First-principles data

- aqueous Nb–N bond cleavage by H₂O₂ (O–O bond intact) in the NbO(OH)₂-NHNbO(OH)₂ cluster model of an oxidized niobium nitride surface, 3 additional explicit waters, etchant concentration 1 mol/L, via initial coordination of the entering group to the metal: PBE0-D3(BJ)/SMD//B3LYP-D4 (remark: this method missed its lab check; includes the metal's uptake of water; the metal may hold too few waters; forms with a further bridge, which can be much lower, were left out) Gibbs free energy at 25 °C of intermediate Int1 (after the metal binds a new ligand other than water, before bond cleavage) referenced to the infinitely separated reactants -51.3 kJ/mol, ΔG of TS2 vs. separated reactants (H transfer, 25 °C) -45.7 kJ/mol, Gibbs free energy change at 25 °C from the separated reactants to the second intermediate, with the bond intact and a new non-water ligand on the metal center -57.2 kJ/mol, free energy of the third transition state (Nb-N bond breaking with hydrogen transfer) with respect to the isolated reactants at 25 °C -49.4 kJ/mol
- MoN in Pnma, orthorhombic, Cl interstitial defect, Cl on the N site with the host atom pushed off it, p(Cl<sub>2</sub>) = 1 bar, assuming no compound formation: r2SCAN+rVV10 on rescaled r2SCAN geometries (remark: not checked against measurements; the defect's cell may have distorted, which slightly raises its energy; the small cell strains the interstitial, raising its energy) base-10 logarithm of the solid solubility of chlorine at 100 °C in atoms per matrix atom -82.4, base-10 logarithm of the solid solubility of chlorine at 400 °C in atoms per matrix atom -47.9, base-10 logarithm of the solid solubility of chlorine at 800 °C in atoms per matrix atom -31.8
- excess carbon atom in a-Mo<sub>2</sub>C, in one cell, at the highest saddle of the easiest endless path, with nearby atoms C 1.41, Mo 2.05, Mo 2.07, Mo 2.08, Mo 2.60 Å away, without zero-point energy: r2SCAN meta-GGA (remark: not checked against measurements; exchange with the host's own atoms wasn't searched, and may be easier; for H in metallic glasses such barriers are mostly above the measured ones; a learned potential made the glass) activation energy of permeation per atom, from diamond 2.41 eV, E<sub>a</sub> for diffusion 2.49 eV
- free-standing (001) slab of monoclinic (P21/c) Hf<sub>0.5</sub>Zr<sub>0.5</sub>O<sub>2</sub> with 6 cation layers, Hf planes alternating with Zr planes, H<sub>2</sub>O coverage: 3 per 27 Å² cell on each face: r2SCAN+rVV10 (remark: not checked against measurements; some molecules are loosely bound and turn easily; sensitive to the arrangement of H) mean bond length of OH with 1 nearest-neighbour cation at the face of lower vacuum energy 2.15 Å, average OH Bader charge on the termination with the lower vacuum level (species bound to 1 cation) -0.70 e
- amorphous indium gallium zinc oxide with an atomic ratio of In:Ga:Zn = 2:3:1, Ga atom (bonded to 4 O at 1.77 to 1.87 Å), undefected host, quenched structure no. 7: r2SCAN meta-GGA (remark: such values missed their lab check; a learned potential made the glass) ⁷¹Ga QCC (C_Q) 20.6 MHz, η (EFG) 0.40
- 4H-SiC in P63mc, Ti on Si's site next to interstitial O, 4H polytype, charge -1, spin 1/2, on the quasi-cubic site of Si, about Cs symmetry, nucleus: Si with 4 C at 1.84 to 1.92 Å, 2.96 Å from the atom with the most spin: HSE06 hybrid DFT (remark: this charge is never the stable one; sensitive to the k-mesh; rough, as it's sensitive to the k-mesh; the isotropic part lacks core polarization) smallest-magnitude principal value of the ²⁹Si hyperfine tensor -2.84 MHz, intermediate-magnitude principal value of the ²⁹Si hyperfine tensor 3.88 MHz, ²⁹Si HF tensor principal value A<sub>ii</sub> (largest in magnitude) 4.51 MHz
- gas-phase dissociative ionization e⁻ + CoCp(N2) → Co(N2)⁺ + Cp + 2 e⁻: CCSD(T)//ωB97X-D3(BJ) (remark: not checked against measurements; a large triples correction) thermochemical onset at 0 K 10.81 eV
- a Ga vacancy with added H near the interface of Si3N4 on the polar faces of Al0.25Ga0.75N, 3.2 Å into the Al0.25Ga0.75N from interface 1, the metal face, (0001), of Al0.25Ga0.75N against Si3N4: HSE06 hybrid DFT (remark: one site in one model; a metastable level; the defect moves or rebonds away from this site; includes a wider rearrangement of the stack; this method missed its lab check) energy of the +4/+3 transition level relative to the valence-band edge of Al<sub>0.25</sub>Ga<sub>0.75</sub>N 0.81 eV, energy of the +3/+2 transition level relative to the valence-band edge of Al<sub>0.25</sub>Ga<sub>0.75</sub>N 0.59 eV
- W<sub>2</sub>C in P-31m, trigonal, solute Hf atoms, chemical-potential range limited by precipitation of the pure elements or by vacancies forming spontaneously, without other compounds as competing phases: RPBE on r2SCAN geometries (remark: the same calculation in r2SCAN missed its lab check) activation energy for W-vacancy-mediated diffusion at equilibrium under W-rich conditions, referenced to the most stable site 4.32 eV, equilibrium activation energy for diffusion by the W vacancy mechanism, relative to its most stable site (C-rich limit) 4.27 eV
- (0001) surface of β-Si<sub>3</sub>N<sub>4</sub> bearing 6.0 NH<sub>2</sub> and 6.0 NH per square nanometer, band of the rock of NH2 bonded to Si (the lower in wavenumber of 2 such; one mode per cell) at the reacting site after the step N-H* + HfI4 → N-HfI3* + HI, slab model with a cell area of 1.5 nm²: rev-vdW-DF2 (remark: not checked against measurements; the product may have lower forms) infrared intensity I<sub>⊥</sub> (per cell, field perpendicular to the surface plane) 4.3 km/mol
- 4-layer GaSe stack with AbbA BaaB AccA CaaC stacking, stacking sequence read from the bottom up, capital letters denote anions: HSE06 on r2SCAN+rVV10 geometries (remark: not checked against measurements) mean electrostatic potential at the atomic positions in layer 2 referenced to that in layer 1 (bottom layer counted first) 9.0 mV, mean electrostatic potential at the atomic positions in layer 3 referenced to that in layer 2 (bottom layer counted first) -16.1 mV, mean electrostatic potential at the atomic positions in layer 4 referenced to that in layer 3 (bottom layer counted first) -8.6 mV
- saddle point for F diffusing into the Si-terminated tetragonal WSi<sub>2</sub>(112) surface, most weakly held atom of an adsorbed F layer, 4.8 atoms per nm² (4 per cell), remainder left on the surface, between the shallow (≤ 2.15 Å) and deeper (2.15–4.3 Å) minima, both lowest-energy sites: rev-vdW-DF2 perpendicular height of fluorine measured from the outermost atoms of the clean surface -4.33 Å, shortest d(F–Si) 1.64 Å, shortest d(F–W) 2.13 Å, d(F–F) to the nearest other atom of the adlayer 6.62 Å, q<sub>Bader</sub>(F) -1.01 e
- the reaction Ru(dmpd)2* → Ru(dmpd)* + dmpd* on Ru(0001) precovered with 5.0 O per nm², 1.59 nm² cell, dmpd: 2,4-dimethylpentadienyl: r2SCAN+rVV10//rev-vdW-DF2 (remark: the same calculation in rev-vdW-DF2 missed its lab check on clean surfaces' barriers; DFT didn't follow the whole path) E<sub>a</sub> from the adsorbed reactant 0.59 eV
- Ti(OiPr)4 adsorbed on bare GaN(10-10), molecular adsorbate, areal density 0.55 nm⁻²: rev-vdW-DF2//r2SCAN+rVV10 (remark: not checked against measurements) adsorption energy E<sub>ads</sub> (negative = exothermic) -3.65 eV
- loss of H⁺ from [La(C<sub>2</sub>H<sub>3</sub>O<sub>2</sub>)(H<sub>2</sub>O)<sub>8</sub>]²⁺ to form [La(C<sub>2</sub>H<sub>3</sub>O<sub>2</sub>)(OH)(H<sub>2</sub>O)<sub>7</sub>]⁺ in aqueous solution, ligand, in any protonation state: acetate: ωB97M-V/SMD//B3LYP-D4 with 12 explicit outer waters (remark: this method missed its lab check; the method's mean absolute error on like measurements is 1.6 log units) acid ionization constant (pK_a) at 25 °C 8.8, ΔG°_rxn(25 °C) 50.5 kJ/mol
- non-crystalline In-Zn oxide of metal composition In:Zn = 2:1, O atom (neighbours Zn at 1.91 Å (which has 5 O), Zn at 1.96 Å (4 O), In at 2.12 Å (5 O); 2.52 Å from the defect) at interstitial H (charge -1; as H on metal; nearest metals Zn at 1.8 Å, In at 1.9 Å, Zn at 2.3 Å, Zn at 2.9 Å and In at 3.5 Å): r2SCAN meta-GGA (remark: not checked against measurements; a learned potential made the glass; usually not the lowest form at this charge; without the cell's charged background, about 0.2 eV higher per unit of positive charge; with the core hole its sign may differ) initial-state O 1s core-level shift (CLS) from the mean O binding energy in the defect-free film -0.35 eV, initial-state oxygen 1s core-electron binding energy minus that of the same atom without the defect -0.61 eV